Computed values

compound  space group  functional  formation energy from the elements [eV per atom]
triclinic Ca23HfW7PoO48  P-1  r2SCANh  -2.99
monoclinic Ba2CBi  Cc  r2SCAN+rVV10  -0.77